According to PBEsol, a vacancy–C defect pair (V_Al–C_i) in Al6Re [Cmcm, orthorhombic] (Al vacancy at the 8f site) (remark: not checked against measurements) has a formation energy relative to that of C's most stable site (extreme Al-rich limit, where a native defect costs no energy) of 1.99 eV, a formation energy relative to that of C's most stable site (extreme Re-rich limit, where a native defect costs no energy) of 0.77 eV and a formation energy relative to that of C's most stable site (chemical potentials midway between their two extremes) of 0.99 eV.